Within r²SCAN, tetragonal Ca4RhP in P4/mmm, tetragonal is found to have a spectral reflectance R(λ) at 450 nm of 28 %, a spectral reflectance R(λ) at 550 nm of 37 %, a spectral reflectance R(λ) at 633 nm of 38 % and a spectral reflectance R(λ) at 650 nm of 37 %. Within r²SCAN, cubic NbNi4Ru in F-43m, cubic is found to have a normalized volume derivative of the magnetic moment, (V/M)(dM/dV) of 3.39 and a bulk modulus of 242 GPa. Within r²SCAN, tetragonal HfVSi in P4/nmm, tetragonal is found to have an ε′(633 nm) of 0.58 and an absorptive part ε_2 of the complex permittivity for 633 nm light of 24. Within r²SCAN, Mn2Ge in P-62m is found to have an occupation n_3d per Mn atom of 5.8, a barycentre of the filled part of the Mn 3d band referenced to the Fermi energy of -2.50 eV, an occupation n_4s per Ge atom of 1.5, a barycentre of the filled part of the Ge 4s band referenced to the Fermi energy of -9.69 eV, an occupation n_4p per Ge atom of 3.3 and a barycentre of the filled part of the Ge 4p band referenced to the Fermi energy of -3.93 eV. monoclinic Ca2MgIn2 in C2/m, monoclinic was studied in r²SCAN, where its elastic constant C11 equals 49.1 GPa, its elastic constant C12 equals 32.1 GPa, its elastic constant C13 equals 21.4 GPa, its elastic constant C22 equals 60.9 GPa, its elastic constant C23 equals 25.3 GPa and its elastic constant C33 equals 63.7 GPa. Within r²SCAN + spin-orbit coupling, triclinic C14H12N2O8 in P-1, triclinic is found to have a spin splitting ΔE_VB of 0.00 meV, a linear-in-k valence-band spin-splitting parameter of 0.00 eV Å, an energy separation of the spin-split conduction bands of 0.00 meV and a k-linear conduction-band spin-splitting coefficient of 0.00 eV Å. K2ScNpSe4 in P2/m was studied in r²SCAN+rVV10, where its effective valence band density of states (300 K) equals 3.6e+19 cm⁻³, its energy separation to the next valence band of the same spin equals 0.21 eV and its energy spacing ΔE between the α- and β-spin valence-band tops equals 1.60 eV. Within HSE, SrRhPF in P4/nmm is found to have a theoretical electronic band gap of 0.00 eV.